Within r2SCAN+rVV10, an isolated slab of 6 cation layers cut parallel to the (100) plane of β-Ga2O3 (space group C2/m) (indexed on a 12.2 × 3.0 × 5.8 Å cell, at +2% biaxial strain, bare) (remark: not checked against measurements) is found to have an effective coordination number in cation layer 1 (counted from the surface, mean of both faces) of 4.4, an effective coordination number in cation layer 2 (counted from the surface, mean of both faces) of 4.9 and an effective coordination number in cation layer 3 (counted from the surface, mean of both faces) of 4.9.

Within r2SCAN+rVV10, an unsupported (111) nanosheet comprising 5 cationic layers of orthorhombic Pca21-HfO2 (polar axis c, with 1 × (O replaced by 2 F) on each face per 45 Å² cell) (remark: not checked against measurements) is found to have an effective coordination number in cation layer 1 (counted from the polarization's positive face) of 5.9, an effective coordination number in cation layer 2 (counted from the polarization's positive face) of 6.6, an effective coordination number in cation layer 3 (counted from the polarization's positive face) of 6.6, an effective coordination number in cation layer 4 (counted from the polarization's positive face) of 6.5 and an effective coordination number in cation layer 5 (counted from the polarization's positive face) of 5.7.

a slab model of the monoclinic ZrO2 (001) surface (P21/c, free-standing, 6 cation layers) (at -1.5% biaxial strain, bare) was studied in r2SCAN+rVV10 (remark: not checked against measurements), where its effective coordination number in cation layer 1 (counted from the surface, mean of both faces) equals 4.8, its effective coordination number in cation layer 2 (counted from the surface, mean of both faces) equals 6.1 and its effective coordination number in cation layer 3 (counted from the surface, mean of both faces) equals 6.4.

Within r2SCAN+rVV10, a slab model of the monoclinic Hf0.5Zr0.5O2 (-101) surface (P21/c, free-standing, 16 cation layers) (Hf and Zr in alternate planes, bare) (remark: not checked against measurements) is found to have an effective coordination number in cation layer 1 (counted from the surface, mean of both faces) of 4.9, an effective coordination number in cation layer 2 (counted from the surface, mean of both faces) of 6.8, an effective coordination number in cation layer 3 (counted from the surface, mean of both faces) of 6.7, an effective coordination number in cation layer 4 (counted from the surface, mean of both faces) of 6.8, an effective coordination number in cation layer 5 (counted from the surface, mean of both faces) of 6.8 and an effective coordination number in cation layer 6 (counted from the surface, mean of both faces) of 6.8.

Within r2SCAN+rVV10, a free-standing (101)-cut membrane of rutile-structured TiO2 (P42/mnm) comprising 6 cationic layers (2×1 cell, with 3 H2O taken up on each face per 50 Å² cell) (remark: not checked against measurements; sensitive to the arrangement of H) is found to have an effective coordination number in cation layer 1 (counted from the face with the higher vacuum level) of 5.1, an effective coordination number in cation layer 2 (counted from the face with the higher vacuum level) of 5.8, an effective coordination number in cation layer 3 (counted from the face with the higher vacuum level) of 5.9, an effective coordination number in cation layer 4 (counted from the face with the higher vacuum level) of 5.9, an effective coordination number in cation layer 5 (counted from the face with the higher vacuum level) of 5.8 and an effective coordination number in cation layer 6 (counted from the face with the higher vacuum level) of 5.1.

Within r2SCAN+rVV10, a free-standing (111) film of 8 cation layers cut from cubic (fluorite, Fm-3m) CeO2 (bare) (remark: not checked against measurements) is found to have an effective coordination number in cation layer 1 (counted from the surface, mean of both faces) of 7.0, an effective coordination number in cation layer 2 (counted from the surface, mean of both faces) of 8.0, an effective coordination number in cation layer 3 (counted from the surface, mean of both faces) of 8.0 and an effective coordination number in cation layer 4 (counted from the surface, mean of both faces) of 8.0.

a free-standing (11-20) film of 5 cation layers cut from hexagonal (P-3m1) La2O3 (indexed on a 3.9 × 3.9 × 6.1 Å cell, bare) was studied in r2SCAN+rVV10 (remark: not checked against measurements), where its effective coordination number in cation layer 1 (counted from the surface, mean of both faces) equals 4.1, its effective coordination number in cation layer 2 (counted from the surface, mean of both faces) equals 6.3 and its effective coordination number in cation layer 3 (counted from the surface, mean of both faces) equals 6.1.

Within r2SCAN+rVV10, a free-standing rock-salt (Fm-3m) ZnO(100) slab with 5 cation layers (bare) (remark: not checked against measurements) is found to have an effective coordination number in cation layer 1 (counted from the surface, mean of both faces) of 5.0, an effective coordination number in cation layer 2 (counted from the surface, mean of both faces) of 6.0 and an effective coordination number in cation layer 3 (counted from the surface, mean of both faces) of 6.0.

Within r2SCAN+rVV10, a free-standing rock-salt (Fm-3m) MgO(110) slab with 10 cation layers (2×2 cell, with 2 HF taken up on each face per 50 Å² cell) (remark: not checked against measurements) is found to have an effective coordination number in cation layer 1 (counted from the surface, mean of both faces) of 4.5, an effective coordination number in cation layer 2 (counted from the surface, mean of both faces) of 5.9, an effective coordination number in cation layer 3 (counted from the surface, mean of both faces) of 6.0, an effective coordination number in cation layer 4 (counted from the surface, mean of both faces) of 6.0 and an effective coordination number in cation layer 5 (counted from the surface, mean of both faces) of 6.0.

a free-standing (100) film of 9 cation layers cut from rock salt (Fm-3m) AlN (bare) was studied in r2SCAN+rVV10 (remark: not checked against measurements), where its effective coordination number in cation layer 1 (counted from the surface, mean of both faces) equals 5.0, its effective coordination number in cation layer 2 (counted from the surface, mean of both faces) equals 6.0, its effective coordination number in cation layer 3 (counted from the surface, mean of both faces) equals 6.0, its effective coordination number in cation layer 4 (counted from the surface, mean of both faces) equals 6.0 and its effective coordination number in cation layer 5 (counted from the surface, mean of both faces) equals 6.0.

Within r2SCAN+rVV10, a (10-10) slab in vacuum with 6 cation layers cleaved from bulk wurtzite GaN (space group P6_3mc) (2×1 cell, with 1 NH3 taken up on each face per 33 Å² cell) (remark: not checked against measurements) is found to have an effective coordination number in cation layer 1 (counted from the surface, mean of both faces) of 3.7, an effective coordination number in cation layer 2 (counted from the surface, mean of both faces) of 4.0 and an effective coordination number in cation layer 3 (counted from the surface, mean of both faces) of 4.0.

a free-standing (10-10)-cut membrane of corundum-structured Al2O3 (R-3c) comprising 12 cationic layers (indexed on a 4.8 × 4.8 × 13.0 Å cell, with 3 H2O taken up on each face per 62 Å² cell) was studied in r2SCAN+rVV10 (remark: not checked against measurements), where its effective coordination number in cation layer 1 (counted from the surface, mean of both faces) equals 4.9, its effective coordination number in cation layer 2 (counted from the surface, mean of both faces) equals 5.5, its effective coordination number in cation layer 3 (counted from the surface, mean of both faces) equals 5.7, its effective coordination number in cation layer 4 (counted from the surface, mean of both faces) equals 5.8, its effective coordination number in cation layer 5 (counted from the surface, mean of both faces) equals 5.8 and its effective coordination number in cation layer 6 (counted from the surface, mean of both faces) equals 5.8.